| compound | space group | case | method | remark | result |
|---|---|---|---|---|---|
| dimerized Si(100)-(2×1) slab with one Si–NH2 and one Si–H bond per dimer (all Si–NH2 on the same side of the row) | - | band of the antisymmetric N-H stretch of NH2 bonded to Si (one mode per cell) at the reacting site after the step N-H* + SiMe3(NMe2) → N-SiMe3* + HNMe2, 1.2 nm² cell | rev-vdW-DF2 | the product may have lower forms | harmonic wavenumber 3436 cm-1 |
| α-quartz SiO2 | P3221 | B on Si's site next to interstitial Na, charge 0, C1 symmetry, local vibrational mode: the 3rd highest of 3, in a phonon gap | HSE06 at r2SCAN's lattice | its lab check passed, but had no case like this; may lie within the host's longitudinal optical band | harmonic wavenumber 912 cm-1 |
| β-Si3N4(0001) (NH2: 6.0 nm⁻², NH: 6.0 nm⁻²) | - | band of the antisymmetric C-H stretch of CH3 bonded to N (the lower in wavenumber of 2 such; 2 modes per cell) at the reacting site after the step N-H* + Hf(NEtMe)4 → N-Hf(NEtMe)3* + HNEtMe, 1.5 nm² cell | DFT (PBEsol) | such values missed their lab check in r2SCAN+rVV10; the product may have lower forms | harmonic wavenumber (intensity-weighted mean) 2885 cm-1 |